r²SCAN gives the (0 0 1) surface of tetragonal RuPt2 (I4/mmm, tetragonal) (11.7 Å film) a DOS near EF (about ±0.2 eV) of 1.239 states/eV per atom.
HSEsol gives the (010) surface of WTi2VC4 (C2/m) (4.5 Å film) a DOS near EF (about ±0.2 eV) of 0.269 states/eV per atom.
vdW-DF-cx gives a (110) film of LaAlGe (about 8 Å thick) a DOS near EF (about ±0.2 eV) of 0.500 states/eV per atom.
HSE06+D3(BJ) predicts that monoclinic Cu2Sb2S5 (C2/m, monoclinic) has a DOS near EF (about ±0.2 eV) of 0.440 states/eV per atom.
GGA-PBEsol predicts that monoclinic Fe2PtNi4 (Cm, monoclinic) has a DOS near EF (about ±0.2 eV) of 1.031 states/eV per atom, a spin polarization near the Fermi level of -61.66 % and a maximum local spin moment of 2.793 μ_B.
HSE gives the (0 0 1) surface of orthorhombic LaIrZn (Pnma, orthorhombic) (12.3 Å film) a DOS near EF (about ±0.2 eV) of 0.385 states/eV per atom.
rMS-RPBEl gives the (001) surface of YNiAu (P21/c) (13.7 Å film) a DOS near EF (about ±0.2 eV) of 0.663 states/eV per atom.
DFT-LDA gives monoclinic HfTaSSe3 (Pm, monoclinic) a DOS near EF (about ±0.2 eV) of 0.364 states/eV per atom.
HISS predicts that tetragonal Y3Ru2Au (P4/mmm, tetragonal) has a DOS near EF (about ±0.2 eV) of 0.372 states/eV per atom.
HSE gives the (10-10) surface of hexagonal Mg3ZnAl3Ge2 (P-62m, hexagonal) (11.7 Å film) (remark: doubtful) a DOS near EF (about ±0.2 eV) of 0.227 states/eV per atom.
GGA-PBEsol gives the (110) surface of TaV2Ru (F-43m) (4.3 Å film) (remark: doubtful) a DOS near EF (about ±0.2 eV) of 1.055 states/eV per atom.
r2SCAN+D3(BJ) predicts that the (0001) surface of hexagonal close-packed Ba (14.2 Å film) has a DOS near EF (about ±0.2 eV) of 1.770 states/eV per atom.
HSE12s gives the (1 1 0) surface of tetragonal Hf4CN3 (P4/mmm, tetragonal) (4.5 Å film) (remark: doubtful) a DOS near EF (about ±0.2 eV) of 0.407 states/eV per atom.
r2SCAN+SOC gives the (0 0 1) surface of monoclinic LaRhGe (C2/m, monoclinic) (5.2 Å film) a DOS near EF (about ±0.2 eV) of 0.762 states/eV per atom.
r2SCAN+D3(BJ)-ATM predicts that the (0 1 0) surface of monoclinic SrLaO4 (Cm, monoclinic) (6.1 Å film) has a DOS near EF (about ±0.2 eV) of 1.230 states/eV per atom.
r2SCAN+D4 predicts that the (11-20) surface of rhombohedral In3AlP4 (R-3m, rhombohedral) (9.5 Å film) has a DOS near EF (about ±0.2 eV) of 0.257 states/eV per atom.